Computed values

- zinc-blende gallium(III) arsenide (F-43m), Be–Te defect pair (Be_{Ga}–Te_{As}), charge 0, atom: Te with 1 Be at 2.51 Å and 3 Ga at 2.67 Å, part of the defect: r2SCAN meta-GGA ground-state Bader charge of Te -0.66 e